formula & space group & case & theory & remark & result \\
\hline
an extra Zn atom in amorphous ZrSiO4 & - & Fermi level at mid-gap & DD-PBE0 on r2SCAN geometries & not checked against measurements; a learned potential made the glass & q of the most stable charge state 2 e \\
Sb atom on the Ge dangling-bond site, back-bonded to two Ge and one O, near the HfO2/Ge(001) interface & - & 0.3 Å into the Ge from interface 2, the lower (001) face of Ge against HfO2 & DFT-HSE06 & one site in one model & net spin magnetic moment in charge state -2 0.00 μ_B; shortest bond distance from the Sb atom, to a neighbouring Ge, charge state -2 2.581 Å; IAO charge on the antimony atom (q = -2) -0.01 e \\
HCN/Si-terminated NbSi2(10-12) with an Cl precoverage of 3.9 nm⁻² & - & 1.53 nm² cell & optB88-vdW//rev-vdW-DF2 & the same calculation in rev-vdW-DF2 missed its lab check on clean surfaces & Ead (negative = bound) -2.12 eV; ΔΔE_ads vs. clean surface (positive = weaker binding) 0.00 eV \\
shorted FeCAP made of (001)-oriented Pca21 Hf0.5Zr0.5O2 and (111)-oriented, titanium-terminated TiN electrodes & - & 8 cation planes thick, ordered alloy, rock-salt TiN strained to fit the film, abrupt single-domain model, polarization counted from cubic fluorite, polarized from bottom to top, with one added O atom in the bottom electrode, one per 79 Å², neutral cell & spin-polarized r2SCAN+rVV10 on geometries relaxed without spin & not checked against measurements; an electrode reconstructed; the defect may be spread over several sites; the film became distorted at an interface & added-O formation energy with O2 at 0 K as reference, no corrections -4.94 eV \\
surface decomposition of MoO2(acac)2* to MoO(acac)2* + O* on Mo(110) bearing 24.0 B adatoms per nm² & - & 1.75 nm² cell, acac: acetylacetonate & rev-vdW-DF2 & this method missed its lab check on clean surfaces' barriers; a ligand has nearly left the adsorbed molecule; the barrier may be too high, as the path starts above the reactants' lowest state; the search may have missed a lower arrangement of the layer & ETS − EIS, with the adsorbed reactant as initial state 1.40 eV \\
amorphous In-Ga-Zn oxide (In:Ga:Zn = 2:1:2) & - & Zn atom (bonded to 5 O; 3.54 Å from the defect) at an O vacancy (charge +2; the missing O was bonded to 2 In, 1 Ga and 1 Zn; nearest metals Ga at 1.6 Å, Zn at 1.9 Å, In at 2.5 Å, In at 2.7 Å and In at 3.3 Å) & LAK on r2SCAN geometries & such values missed their lab check; a learned potential made the glass; includes a lasting rearrangement of the glass & ⁶⁷Zn NMR quadrupolar coupling parameter C_Q -8.7 MHz \\
S at the Cu(111)/W(110) coincidence interface & - & one solute atom per 1.11 nm², matched at 10:8 surface cells, rotated by 5.3°, W strained by -0.3% and -2.3% & RPBE & not checked against measurements; an idealized interface, with no sites tried inside the W & segregation energy at the most stable site, relative to a substitutional site in bulk Cu (negative = favorable segregation) -0.64 eV \\
a-InGaO (In:Ga = 1:1) & - & O atom (bonded to 1 In and 3 Ga; 3.90 Å from the defect) at interstitial H (charge +1; as a hydroxyl; nearest metals Ga at 2.4 Å, In at 2.6 Å, In at 2.6 Å, In at 2.7 Å and In at 2.9 Å) & HSE06 on r2SCAN geometries & such values missed their lab check; a learned potential made the glass & oxygen-17 quadrupolar coupling C_Q 3.56 MHz \\
Al adatom, S side, on free-standing monolayer Janus 2H-MoSSe & - & - & rev-vdW-DF2 & depends on the cell's size; a carrier spreads over the cell; not checked against measurements & binding energy of the free neutral atom to the sheet (positive if bound) 1.82 eV \\
3C-SiC & F-43m & Mo on Si's site, neutral, 2 unpaired electrons & PBEsol (partly with r2SCAN force constants) + T-matrix & not checked against measurements; leaves out scattering by the defect's spin or reorientation; from a small supercell, whose images affect the defect strongly & ν_res, lowest resonant scattering frequency of phonons, sharp or broad, from phase shifts 4.0 THz \\
periclase (MgO) & - & Sc–Ti defect pair (Sc(Mg)–Ti(Mg)), in its lowest form at each charge & DFT-HSE06 & the pair may not be bound; the supercell may bias an open shell's anisotropy; not checked against measurements & ε(+2/+1) − E_VBM at ΔV/V = -1.5% (hydrostatic) 4.325 eV; ε(+2/+1) − E_VBM at ΔV/V = +1.5% (hydrostatic) 4.343 eV; charge transition level ε(+2/+1) relative to the VBM at -2% biaxial strain in the (001) plane, most favorable defect orientation 4.289 eV; charge transition level ε(+2/+1) relative to the VBM at +2% biaxial strain in the (001) plane, most favorable defect orientation 4.356 eV; ε(+2/+1) − E_VBM for the lowest-energy orientation under [110] uniaxial stress at -1% strain 4.280 eV; ε(+2/+1) − E_VBM for the lowest-energy orientation under [110] uniaxial stress at +1% strain 4.287 eV \\
sinoite (Si2N2O) & - & substitutional P impurity at the Si site (P(Si)), charge -1, C1 symmetry, local vibrational mode: the only one, mostly of atoms other than the defect's P, in a phonon gap & DFT-r2SCAN & its lab check passed, but had no case like this & ω_harm 824 1/cm \\
pristine Ta(110) & - & surface Ta atom (bonded to 2 H and 10 Ta, and to 2 Si of the adsorbate; 0.1 Å above the adsorbate-free surface's top heavy atom) beside reacted Si2H6 (split into H2Si2 (on Ta) and 4 × H (on Ta)), coverage 0.81 per nm² & r2SCAN on r2SCAN+rVV10 geometries & other products may be lower & ground-state Bader charge of Ta 0.54 e; q_Bader(Ta) with the core hole (hole charge included) -0.21 e \\
gaseous AlCl(OSiH3) & - & name: chloro(siloxo)aluminium & binary-encounter-Bethe (BEB) theory on G0W0 levels//ωB97X-D3(BJ) & this method missed its lab check & maximum total electron ionization cross section σ_max 12.1 Å² \\
a single N adatom on monolayer WS2 & - & - & r2SCAN+rVV10 & the saddle lies beneath the surface & shortest interatomic distance to S at the top of the lowest hopping barrier 1.71 Å; zTS − z_top(clean) for the lowest-barrier hop -0.85 Å; Bader charge at the saddle point of the lowest-barrier hop -1.30 e; magnitude of the adatom's Hirshfeld spin moment at the transition state of the lowest-barrier hop 0.05 μ_B \\
amorphous AlF3 (a-AlF3) & - & reaction Al* + CO(g) → Al(CO)* at a top Al atom (originally bonded to 5 F), 1.39 nm² cell & RPBE//r2SCAN+rVV10 & not checked against measurements; a state may be metastable; one site of one small amorphous model & ΔE of ligand uptake 0.03 eV \\
gas-phase dissociative electron attachment e⁻ + ScCl2(OtBu) → ScCl2 + OtBu⁻ & - & - & PBE0-D3(BJ)//ωB97X-D3(BJ) & not checked against measurements & thermodynamic energy threshold E_thr at 0 K 3.46 eV \\
B adatom on Re(0001) & - & - & DFT-PBEsol & the same calculation in r2SCAN+rVV10 missed its lab check on barriers & minimum activation energy for surface diffusion by hopping 0.480 eV \\
gaseous Ni(CO)3(NH3) & - & name: amminetricarbonylnickel & binary-encounter-Bethe (BEB) theory on G0W0 levels//ωB97X-D3(BJ) & not checked against measurements & electron-impact total ionization cross section (TICS) at 50 eV 14.7 Å²; electron-impact total ionization cross section (TICS) at 70 eV 16.4 Å²; electron-impact total ionization cross section (TICS) at 100 eV 17.0 Å²; electron-impact total ionization cross section (TICS) at 200 eV 15.1 Å²; electron-impact total ionization cross section (TICS) at 500 eV 9.86 Å²; electron-impact total ionization cross section (TICS) at 1000 eV 6.28 Å² \\
substitutional Rh at a site 4.5 Å below the Ti(0001) surface & - & - & rev-vdW-DF2 & this method missed its lab check on pure metals; magnetic, but relaxed without spin & substitution energy of Rh for Ti relative to bulk Rh and bulk Ti -1.09 eV \\
amorphous InGaZnO4 (cooled at 270 K/ps) & - & O atom (bonded to 1 In, 1 Ga and 1 Zn; 3.67 Å from the defect) at interstitial H (charge +1; as a hydroxyl; nearest metals Zn at 2.3 Å, Zn at 2.5 Å, Ga at 2.7 Å, Ga at 3.0 Å and In at 3.0 Å) & DFT-r2SCAN & not checked against measurements; a learned potential made the glass; without the cell's charged background, about 0.2 eV higher per unit of positive charge; with the core hole its sign may differ & O 1s binding energy shift in the initial-state approximation, relative to the O mean in the pristine film -0.07 eV; initial-state O 1s core-level binding energy shift relative to the same atom in the defect-free structure 0.18 eV \\
amorphous In-Ga-Zn oxide (In:Ga:Zn = 2:1:1) & - & Ga atom (bonded to 5 O; 3.96 Å from the defect) at interstitial H (charge -1; as a hydroxyl; nearest metals In at 2.4 Å, Ga at 2.5 Å, In at 2.8 Å, In at 2.8 Å and In at 3.2 Å) & DFT-r2SCAN & such values missed their lab check; a learned potential made the glass; it may ionize in a larger cell; metals trap two of the electrons, and in HSE06 such forms are almost never as stable as charge +1; includes a lasting rearrangement of the glass & C_Q (e²qQ/h) of ⁷¹Ga 15.9 MHz; asymmetry parameter η of the electric field gradient tensor 0.76 \\
amorphous In-Ga-Zn oxide (In:Ga:Zn = 1:3:6) & - & O atom (bonded to 2 In and 2 Zn; 2.92 Å from the defect) at an O vacancy holding two H (charge +2; as one H on metal and a hydroxyl; the missing O was bonded to 3 In and 1 Zn; nearest metals In at 2.2 Å, In at 2.4 Å, Zn at 2.5 Å, In at 3.1 Å and In at 3.2 Å) & DFT-r2SCAN & such values missed their lab check; a learned potential made the glass & oxygen-17 quadrupolar coupling C_Q -2.64 MHz; asymmetry parameter η of the electric field gradient tensor 0.26 \\
the aqueous cleavage of the Ge-Ge bond of Ge(OH)2F-GeH3 (a cluster model of germanium) by HF2⁻ & - & 3 further explicit waters, etchant at 1 mol/L, associative path & ωB97M-V/C-PCM//B3LYP-D4 & this method missed its lab check & relative free energy of the product complex (PC) at 25 °C, with the sum of the isolated reactants set to zero -12.0 kJ mol⁻¹ \\
TaB2 & P6/mmm & Ga migration by the vacancy mechanism, on Ta's site, paired with a vacancy of Ta & DFT-r2SCAN & - & Bader charge of Ga in the lowest-energy configuration 0.71 e; Ga magnetic moment in the lowest-energy configuration 0 μ_B; ground-state relaxation volume -0.4 Å3; nearest gallium-boron separation in the lowest-energy state 2.00 Å \\
(111)-oriented β-PbF2 surface & - & ligand transfer F* + HCl → Cl* + HF, which hands Cl to a top Pb atom (originally bonded to 7 F), 1.35 nm² cell & HSE06-D3(BJ)//r2SCAN+rVV10 & not checked against measurements; may include a rearrangement of the surface; other bonds change too & net reaction energy including product desorption, relative to the separated reactants -0.26 eV \\
reaction AlH(N(CH3)2)2* → AlH(N(CH3)2)* + N(CH3)2* on Al/Cu-terminated θ-CuAl2(101) & - & - & RPBE//rev-vdW-DF2 & this method puts whole depositions too far uphill & reaction energy for separately adsorbed reactants and products -0.01 eV \\
W–O bond scission in WO2(OH)-OWO2OH, a molecular model of WO3, via acidic hydrolysis with H3O⁺ in water & - & 6 further explicit waters, etchant at 1 mol/L, hydrolysis & ωB97M-V/C-PCM//B3LYP-D4 & this method missed its lab check; the change with temperature is unreliable; the metal has fewer neighbors than in many solids, so may react far more easily than its film; the metal may hold too few waters; ωB97M-V's barriers on metals are below measured ones; forms with a further bridge, which can be much lower, were left out & per-bond log10 TST rate (rate in s⁻¹) for 1 M etchant at T = 80 °C 3.3; per-bond log10 TST rate (rate in s⁻¹) for 1 M etchant at T = 160 °C 5.1 \\
a parallel bilayer of H-WTe2 on SnS2 in AbC AbA stacking & - & sites lettered from the bottom, anions in capitals, strained to a common lattice & rev-vdW-DF2 with spin-orbit coupling & not checked against measurements; rough, as the gap is nearly or fully closed & valence band maximum at the K point with respect to the top-surface vacuum level -4.691 eV; wavefunction weight on layer 1 from the bottom at the valence band edge Ev 1 %; wavefunction weight on layer 2 from the bottom at the valence band edge Ev 99 %; energy of the conduction band bottom at M with the top-side vacuum level set to zero -4.844 eV; fraction of the CBM state localized on layer 1 from the bottom 88 %; fraction of the CBM state localized on layer 2 from the bottom 12 % \\
pristine (0001) facet of β-phase Si3N4 & - & surface N atom (bonded to 3 Si, and to Ti of the adsorbate; 0.1 Å below the adsorbate-free surface's top heavy atom) beside intact adsorbed Ti(NMe2)4, coverage 0.67 per nm² & r2SCAN on r2SCAN+rVV10 geometries & the surface is metastable, as it has a lower form; at best metastable, as a reacted form is lower & ground-state Bader charge of N -2.17 e; q_Bader(N) with the core hole (hole charge included) -1.70 e \\
a-InZnO (In:Zn = 2:1) & - & O atom (bonded to 2 In and 1 Zn at 1.93 to 2.12 Å) (the higher in coupling of 2 such), defect-free, quenched sample 8 & LAK on r2SCAN geometries & such values missed their lab check; a learned potential made the glass & oxygen-17 quadrupolar coupling C_Q 4.49 MHz \\
gas-phase dissociative electron attachment e⁻ + BMe2Ph → BMe2 + Ph⁻ & - & - & r2SCAN-D4//ωB97X-D3(BJ) & not checked against measurements & thermodynamic energy threshold E_thr at 0 K 3.74 eV \\